formula; symmetry; case; method; remark; result
polar orthorhombic (Pca21) Hf0.5Zr0.5O2 with Y on 6.25% of the cation sites and compensating vacancies on 1.56% of the O sites; -; (001) film at -3% biaxial strain, one quasi-random Hf15Zr15Y2O63 cell, uniform polarization reversal with the polar and spacer layers swapping roles; PBEsol; not checked against measurements; "energy barrier for polarization reversal 49.6 meV per formula unit; energy of the switched state relative to the initial state, with the dopant sites unchanged 25.6 meV per formula unit; ½ΔP on switching, c-axis component 57.2 μC cm⁻²"
TiN(100) surface carrying 5.6 adsorbed hydrogen atoms per nm², with no adsorbates beforehand; -; 0.71 nm² cell; r²SCAN+rVV10; "a rebuilt layer, which a real surface needn't reach; from a provisional projection"; "⟨ICOHP⟩ of intact N–Ti back bonds, before modification, surface N sites taking up 2 added H -3.41 eV; bond-averaged ICOHP for intact back bonds from surface N with 2 added H to neighboring Ti, after modification -3.10 eV"
α-aluminum(III) oxide; #167; interstitial Co atom (Co_i), net spin 0 μB at charge -1 and 1 μB at charge -2; HISS; "a lower electronic state was found; the carrier changes its orbital on the way; one vibration describes it poorly; other motions may carry the capture; from an extrapolated curve; such barriers missed their lab check, and real ones can be far lower"; Marcus barrier for hole capture in charge state -2 2.20 eV
CuAl; #12; antisite Al on the Cu sublattice (Al_Cu), site of multiplicity 4 and symmetry m, lowest such form found, cell with β = 125°; r²SCAN + dilute-defect thermodynamics with r²SCAN vibrations; not checked against measurements; "base-10 logarithm of the equilibrium number of defects per lattice site at 400 °C in the stoichiometric compound -4.5; log10 of the equilibrium defect concentration per lattice site at 400 °C with 0.2 at.% excess Al -3.4; log10 of the equilibrium defect concentration per lattice site at 400 °C with 0.2 at.% excess Cu -5.6"